When V₄Ru₅Zn (space group R-3m) is calculated with DFT-r2SCAN, the mass density is 9.68 g/cm3, the decomposition energy ΔE_d (compound minus competing phases) is 5 meV/atom, the cohesion energy is 5.52 eV/atom and the electronic DOS g(E_F) is 0.75 per eV per atom. When Sc2S3 (space group Fddd) is calculated with G0W0@r2SCAN, before the exciton, the calculated G0W0 band gap without excitonic effects is 2.51 eV. When neutral V_N in Y₄HfN₅ (space group R-3m) is calculated with DFT-r2SCAN, the net magnetic moment of the vacancy supercell relative to the pristine supercell is 0.00 Bohr magnetons. When Pd₅InSe (space group P4/mmm) is calculated with DFT-r2SCAN, the E_f is -0.41 eV/atom. When PbDy2Te4 (space group P2/m) is calculated with r2SCAN+rVV10, the E_f is -1.30 eV/atom. When the CoIr₂(015) surface (space group Immm) is calculated with DFT-r2SCAN, the work function is 5.12 eV. We ran r2SCAN+rVV10 on the Sb(N₃)₃(10-17) surface (space group R-3) and found that its surface energy is 0.17 J m-2. When Mg₂Al₂Te₂Se₃ (space group P-3m1) is calculated with r2SCAN+rVV10, the magnetization M is 0.00 μB/atom. We ran the Bethe-Salpeter equation (on r2SCAN's bands) on Zr₇TiV₁₆O₅₆ (space group R-3) (gap: HSE06) and found that its Bethe-Salpeter binding energy E_b of the first singlet exciton is 0.993 eV. We ran DFT-r2SCAN on Ag₂C₃S₃ (space group P-1) and found that its bulk modulus B is 32 GPa. When LaMgNi₂ (space group Pnma) is calculated with DFT-r2SCAN (remark: +2.51 eV on another face), the E_ads(H) − E_ads(S) (r2SCAN) is 2.03 eV. We ran DFT-r2SCAN on ThNi₃Si₂ (space group C2/m) (remark: the magnetic order is undecided) and found that its magnetization M is 0.00 μB/atom. When Ca₃Tl₂Ge₃ (space group Pnma) is calculated with DFT-r2SCAN, the mass density is 6.05 g/cm3, the decomposition energy ΔE_d (compound minus competing phases) is 118 meV/atom, the cohesion energy is 3.21 eV/atom and the electronic DOS g(E_F) is 0.05 per eV per atom. When Th₂ReAl₃ (space group P6₃/mmc) is calculated with r2SCAN+rVV10, the average volume per atom is 20.4 Å^3/atom. We ran DFT-HSE06 on Cu₂CdSiO₄ (space group I-4) and found that its calculated min. direct gap is 1.51 eV, its calculated E_g^SOC is 0.94 eV, its mass density is 5.92 g/cm3 and its decomposition energy ΔE_d (compound minus competing phases) is 235 meV/atom. We ran DFT-r2SCAN on NbMoSi₄ (space group P2) and found that its magnetization M is 0.00 μB/atom. We ran DFT-r2SCAN on the KNa₃Li₁₂Si₄O₁₆(001) surface (space group I4/m) and found that its ionization potential (IP) is 4.92 eV. We ran DFT-r2SCAN on Pr₂Ni₂In (space group P4/mbm) and found that its shear modulus of elasticity is 31 GPa and its elastic modulus (E) is 82 GPa. We ran DFT-r2SCAN on Ti₅Al₂CN₂ (space group R-3m) and found that its bulk modulus B is 170 GPa. We ran DFT-HSE06 on (H₃O)₄HfWF₁₂ (space group C2/m) and found that its calculated bandgap is 2.34 eV. We ran r2SCAN+rVV10 on Li₃BaAg (space group P2₁/m) (remark: the magnetic order is undecided) and found that its magnetization M is 0.09 μB/atom. We ran DFT-r2SCAN on the Co₆Ge₂Si(011) surface (space group Amm2) and found that its surface energy is 1.70 J m-2. We ran r2SCANh on Sr₃PdSb₂ (space group Pnma) and found that its average volume per atom is 32.1 Å^3/atom. We ran DFT-r2SCAN on Co8Si15P (space group F-43m) (no spin) and found that its average volume per atom is 12.5 Å^3/atom. When Lu2TiO5 (space group Pnma) is calculated with DFT-HSE06, the calculated min. direct gap is 5.25 eV. When neutral V_Si in LiBiSiO₄ (space group Pnma) (silicon chemical potential at its upper limit) is calculated with DFT-r2SCAN, the ΔE_f is 10.76 eV. We ran DFT-HSE06 on LiAg₂₆F₂₇ (space group Fm-3m) and found that its calculated bandgap is 1.36 eV. When AgAlP₂Se₆ (space group C2) is calculated with the RPA on parting layers (on PBEsol's orbitals, with r2SCAN+rVV10's spacing and relaxation), the RPA exfoliation energy is 15.0 meV/Å^2. In experiments on Y2Mo3O12 (tetragonal, P-421m), the density is 4.79 g/cm³. When Y₂Mo₃O₁₂ (space group Pba2) is calculated with r2SCAN+U, the mass density is 3.86 g/cm3 and the decomposition energy ΔE_d (compound minus competing phases) is 8 meV/atom. As measured, Ti3O5 (C2/m) has a formation enthalpy of -584 kcal/mol (298 K). When α-Ti₃O₅ is calculated with DFT-r2SCAN, the E_f is -3.24 eV/atom. We ran DFT-r2SCAN on Cd₃SeS₂ (space group Fdd2) and found that its mass density is 5.02 g/cm3, its decomposition energy ΔE_d (compound minus competing phases) is 5 meV/atom and its cohesion energy is 2.73 eV/atom. We ran HSE06 with spin-orbit coupling on Bi4Te5S (space group Cm) and found that its HSE06 energy gap without minus with spin-orbit interaction is 0.85 eV.